Simulation summary

formula & system & functional & remark & lower limit of log₁₀[r$_{uptake}$(bare Si)/r$_{uptake}$(SiOCH)] at 600 °C & upper limit of the log10 uptake rate ratio, bare Si vs. SiOCH, at 600 °C \\
\hline
bare Si(100), with buckled dimers (p(2×2)) versus methylated amorphous SiO2 (a model of SiOCH), with 2.8 Si-CH3 and 1.4 OH per nm² & initial uptake of Ge2H6 with no inhibitor, precursor at 10 Pa & transition-state theory on optB88-vdW//r2SCAN+rVV10 (no better than guessing on published processes) & r2SCAN+rVV10 missed its lab check on sticking probabilities; first steps on ideal surfaces, not a film's selectivity; one patch of a glass that a learned potential made; the limits are for a further step that takes 1 s or no time; the slab may have a lower form; this approach missed its lab check on selectivity & 9.3 & 11.2 \\